r2SCAN run on SnWO5 (Pmc21) finished: V/N = 16 Å3/atom